Computed values

When CrTiHfN3 in P3m1 is calculated with HSE03 (remark: not the ground state), the largest spin moment on one atom is 2.340 μB.
When rhombohedral lithium iridium chloride (Li₂IrCl₆) in R3̄, #148 is calculated with hybrid DFT (HSE06), the largest spin moment on one atom is 0.669 μB.
When a (112̄0) slab of rhombohedral sodium chromium selenide (NaCrSe₂) in R3m, #160 (7.4 Å film) is calculated with hybrid DFT (HSE06), the largest spin moment on one atom is 3.249 μB.
When a Bi-on-Se substitution (site 1 of 2) in monoclinic HfZr₃S₆Se₂ in Cm, #8 (12.5% Bi) is calculated with r²SCAN0, the largest spin moment on one atom is 0.352 μB.
We ran DFT (LDA) on trigonal Li₂BaMnV₂O₈ in P3̄, #147 and found that its largest spin moment on one atom is 4.285 μB.
We ran DFT-PBEsol on orthorhombic Cu₂FeSiSe₄ in Fmm2, #42 and found that its largest spin moment on one atom is 3.030 μB.
We ran r²SCAN+rVV10 on trigonal sodium silver manganese telluride (NaAgMnTe₂) in P3m1, #156 (remark: not the ground state) and found that its largest spin moment on one atom is 4.540 μB.
We ran hybrid DFT (HSE06) on the orthorhombic VOF(001) surface in Pnma, #62 (10.3 Å film) and found that its largest spin moment on one atom is 1.719 μB.
We ran hybrid DFT (HSE06) on monoclinic Cu₃O₂F₂ in P2₁/c, #14 and found that its largest spin moment on one atom is 0.778 μB.
We ran r²SCAN+rVV10 on a neutral F-site vacancy in cubic lithium thallium iron fluoride (LiTl₂FeF₆) in Fm3̄m, #225 (40-atom cell) (remark: doubtful: the run may have ended in a false, metastable or unconverged electronic or spin state) and found that its largest spin moment on one atom is 4.081 μB.
When tetragonal SmOBr in P4/nmm, #129 is calculated with hybrid DFT (HSE06), the largest spin moment on one atom is 4.883 μB.
When tetragonal sodium praseodymium oxide (NaPrO₂) in I4₁/amd, #141 is calculated with r²SCAN+SOC, the largest spin moment on one atom is 1.857 μB and the largest orbital moment on one atom, in size is 0.490 μB.